AgCuIn2 (P4mm) was studied in MS2 (remark: doubtful), where its average band velocity magnitude at E_F equals 9.728 10⁵ m/s.
Within PET-OMat-S (machine-learned potential), rhombohedral PbFe2HfO6 (No. 155) is found to have a V/N of 12 Å^3/atom.
Within SevenNet-l3i5 (machine-learned potential), Li6CSe (P-6m2) (at 9 GPa) is found to have a V/N of 12 Å^3/atom.
rhombohedral Al4C3 (+1.5% (0001) biaxial strain) was studied in PBEsol, where its direction-averaged hole mass m_h (harmonic mean) equals 0.717 m_0, its strain energy per atom equals 6.680 meV atom⁻¹ and its mean biaxial stress (tension positive) equals 6.064 GPa.
Mg2FeRhNi4C2 (I4/mmm) was studied in PBEsol, where its D(E_F) equals 0.598 states/eV per atom.
Within revTPSS, a nanosheet of ordered W0.75Mo0.25S1.75Te0.25 (under an in-plane biaxial strain of -1.2%) is found to have an electron band mass of 0.44 m_0.
tetragonal MgSnSTe (No. 123) was studied in PBEsol, where its V/N equals 25 Å^3/atom.
Within PBEsol, orthorhombic ordered KTa0.5Nb0.5O3 (No. 25) is found to have a unit-cell parameter a of 3.981 angstrom, a lattice constant b of 5.654 angstrom, a cell length c of 5.659 angstrom, a ρ_calc of 5.841 g/cc and a mean distance to the closest neighbouring atom of 2.110 angstrom.
Within PBEsol, rhombohedral Pb2Si3C3Sn2 (No. 160) is found to have a density of states within about 0.2 eV of the Fermi energy of 0.223 states/eV per atom.
trigonal Ge3SeTe2 (No. 164) was studied in PBEsol, where its calculated energy gap equals 0.2 eV.
AgCl (F-43m) was studied in PBEsol, where its ΔE relative to Cmcm equals 95.86 meV atom⁻¹.
Within LDA, tetragonal HfNbTi2O8 (No. 115) (remark: doubtful) is found to have a density of states within about 0.4 eV of the Fermi energy of 0.366 states/eV per atom and a degree of spin polarisation around E_F of 43.06 %.
Within PBEsol, B1 MgS is found to have a calculated minimum vertical band gap of 3.699 eV.
Within LDA, a nanosheet of HfMoSe10 (remark: doubtful) is found to have an electron work function of 4.7 eV.
cubic NaI (No. 225) (-4.5% [111] uniaxial strain, lateral dimensions fixed) was studied in GW (G0W0@LDA), where its calculated minimum vertical band gap equals 5.579 eV. Measurements on unstrained NaI (rock salt, Fm-3m) find a band gap of 5.9 eV (mostly low-temperature values).
GeSi5 (P3m1) (+1% uniaxial strain along [0001]) was studied in HSE06@PBE, where its calculated minimum vertical band gap equals 1.891 eV.
Within GW (G0W0@PBEsol), monoclinic ordered Si0.5Ge0.5 (No. 15) is found to have a calculated energy gap of 0.9 eV. In the lab, Si0.5Ge0.5 (alloy, amorphous) shows an optical gap of 1.45 eV (film, hydrogenated a-Si,Ge:H, about 50 at.% Ge, glow discharge, Tauc plot).
AuBS2 (I-42d) was studied in PET-OMAD-S (machine-learned potential), where its elastic constant C11 equals 20.54 GPa, its elastic constant C12 equals 260.2 GPa, its elastic constant C13 equals 87.80 GPa, its elastic constant C33 equals 149.6 GPa and its elastic constant C44 equals -14.80 GPa.
A sheet of CrPCl was studied in HSEsol, where its net spin moment equals 0.7 Bohr magnetons per atom.
tetragonal ordered Ba0.5Ca0.5SnO3 (No. 123) was studied in PBE0@PBE, where its calculated energy gap equals 4.1 eV.
LiAgGeS3 (P21) (+2% biaxial strain in the (001) plane) was studied in revPBE+D3(BJ), where its strain energy per atom equals 2.770 meV atom⁻¹ and its mean biaxial stress (tension positive) equals 1.119 GPa.
Within PBE+D3(BJ), ZrTiS2Se2 (Pm) (+1.2% biaxial strain in the (100) plane) is found to have a strain energy per atom of 2.107 meV atom⁻¹ and a mean biaxial stress (tension positive) of 1.635 GPa.
A sheet of GeTaVS6 (+3% uniaxial strain in its plane, at right angles to a shortest lattice vector) was studied in LDA, where its electron affinity (EA) equals 5.6 eV.
Within r2SCAN0, tetragonal BaSrTiSnO6 (No. 82) is found to have a calculated energy gap of 5.3 eV.
Within LDA (VWN)+SOC, rocksalt CeN is found to have an average band velocity magnitude at E_F of 1.878 10⁵ m/s.
Mn2CoNi (Pmmm) (-0.5% biaxial strain in the (001) plane) was studied in MEAM (force field), where its V/N equals 11 Å^3/atom.
Ge2ZrSnO6 (Fm-3m) was studied in PBEsol, where its V/N equals 13 Å^3/atom.
rhombohedral ZrNb3C4 (No. 166) was studied in PBE, where its ΔE_f equals -0.7 eV/atom.
tetragonal Mn6AgZnN2 (No. 123) (+3% [110] uniaxial strain, lateral dimensions fixed) was studied in RPBE, where its density of states within about 0.2 eV of the Fermi energy equals 0.888 states/eV per atom, its degree of spin polarisation around E_F equals 6.59 % and its largest local magnetic moment (spin contribution) equals 3.085 μ_B.
trigonal Ga3Al3As2PSb3 (No. 157) (ordered P31m structure with 33% unlike-atom pairs) was studied in PBE, where its ΔE_f equals -0.3 eV/atom.
Within HSE06@PBE, InNbC2 (P63mc) (-4.5% biaxial strain in the (0001) plane) is found to have a calculated energy gap of 1.0 eV.
rhombohedral LaAgO2 (No. 166) (+2% uniaxial strain parallel to [0001]) was studied in PET-OMAD-S (machine-learned potential), where its V/N equals 19 Å^3/atom.